First-principles data

Task: estimate the r2SCAN+rVV10 result for InSe3 (space group P1).
Answer: effective electron mass at 5° to the ab-plane normal 0.20 m_0, effective mass m_n* for electrons 25° away from [1−10] 0.43 m_0 and effective mass m_n* for electrons 7° away from [110] 0.62 m_0

Task: estimate the r2SCAN+rVV10 result for C6H4N6O8Pb3 (space group C2/c).
Answer: effective mass m_n* for electrons 13° away from [101] 0.83 m_0, effective mass m_n* for electrons 5° away from [10−1] 2.2 m_0 and conduction-band effective mass along b 2.2 m_0

Q: What does r2SCAN+U give for Na3O8Sc3V (space group R-3m)?
A: The in-plane (ab) electron effective mass is 6.9 m_0 and the electron mass parallel to the c-axis is 22 m_0.

Q: What does r2SCAN+U give for Br8CdTl2U (space group P2/m)?
A: The effective mass m_n* for electrons 21° away from [10−1] is 7.7 m_0, the effective mass m_n* for electrons 19° away from [101] is 10 m_0 and the conduction-band effective mass along b is 22 m_0.

Q: What does r2SCAN+rVV10 give for SrYAuSe3 (space group Cmcm)?
A: The effective electron mass in the a direction is 0.38 m_0, the conduction-band effective mass along b is 0.58 m_0 and the electron mass parallel to the c-axis is 0.63 m_0.

Task: estimate the r2SCAN+rVV10 result for C17H11N5O2 (space group P-1).
Answer: electron effective mass at 9° from the normal to the ac plane 3.0 m_0, electron effective mass in a direction tilted 2 degrees from the a axis 5.6 m_0 and effective electron mass at 5° to the ab-plane normal 31 m_0

Task: estimate the r2SCAN+rVV10 result for Rb2SSe2Zn2 (space group C2/m).
Answer: conduction-band effective mass along b 0.22 m_0, effective electron mass in the a direction 0.24 m_0 and effective mass of electrons along the ab-plane normal 0.31 m_0

Task: estimate the r2SCAN+rVV10 result for Sr8AuSb5 (space group I-4).
Answer: in-plane (ab) electron effective mass 3.0 m_0 and electron mass parallel to the c-axis 2.3 m_0